formula; symmetry; system; functional; vibrational frequency in the harmonic approximation [1/cm]; harmonic mode frequency ω (64-site supercell, Brillouin zone sampled at one point) [1/cm]; harmonic vibrational frequency with the defect's ¹⁴N replaced by ¹⁵N [1/cm]; harmonic wavenumber ν̃ with the defect's carbon-12 atom replaced by carbon-13 [1/cm]
diamond cubic silicon; Fd-3m; C at an interstitial site complexed with N at an interstitial site, charge 0, Cs symmetry, local vibrational mode: the 3rd highest of 6, shared by the defect's N and C; DFT (r2SCAN); 745; 739; 740; 740